1. amorphous 2:1:2 indium-gallium-zinc oxide, Zn atom (bonded to 4 O; 2.72 Å from the defect) at interstitial H (charge -1; as a hydroxyl; nearest metals Zn at 2.4 Å, In at 2.5 Å, Zn at 2.7 Å, Zn at 2.7 Å and In at 2.9 Å): LAK on r2SCAN geometries (remark: such values missed their lab check; a learned potential made the glass; metals trap two of the electrons, and in HSE06 such forms are almost never as stable as charge +1; includes a lasting rearrangement of the glass) C_Q(⁶⁷Zn) 13.7 MHz
2. InGaZnO4 quenched into the amorphous state at 270 K ps⁻¹, O atom (bonded to 2 In and 1 Zn; 2.88 Å from the defect) at an O vacancy (charge 0; the missing O was bonded to 2 In and 1 Ga; nearest metals In at 1.7 Å, In at 1.8 Å, Ga at 2.4 Å, Ga at 3.5 Å and In at 3.7 Å): LAK on r2SCAN geometries (remark: such values missed their lab check; a learned potential made the glass; includes a lasting rearrangement of the glass) ¹⁷O quadrupolar coupling constant C_Q -5.32 MHz